Calculated properties

## LaCu2GaSe4 (space group I-42m)
r2SCAN+rVV10 results
D_calc: 6.16 g/cm^3
energy above the lowest-energy combination of other phases: 91 meV/atom
cohesive energy (E_coh): 4.25 eV/atom

## B4O5S (space group P-1)
r2SCAN+rVV10 results
energy gain upon hole self-trapping: 0.53 eV
hole polaron level depth (ε_pol − E_VBM): 1.30 eV

## ordered Mg0.5Zn0.5O (space group P4/mmm)
r2SCAN+rVV10 results
energy above the lowest-energy combination of other phases: 35 meV/atom

## ZrPt5Ga2 (space group I4/mmm)
DFT-r2SCAN results
D_calc: 16.20 g/cm^3
energy above the lowest-energy combination of other phases: 62 meV/atom
cohesive energy (E_coh): 5.82 eV/atom
electronic DOS g(E_F): 0.15 per eV per atom